Simulation summary

interface between Au₂Bi and InGaAs₂(001) | r2SCAN | interfacial energy γ 0.44 J/m^2
Mo₂InCuO₈ (C2/c) | r2SCAN | m_pol (holes) 3.9 m_0
Fe₆MnGe (P6̄m2) | r²SCAN + spin-orbit coupling | MAE density -0.47 MJ/m³ | magnetic anisotropy ΔE -0.040 meV per magnetic atom
IrF4 (P21/c) | r²SCAN+rVV10 shifted to the HSE06 gap | absorption coefficient at 589 nm from direct transitions 33 per μm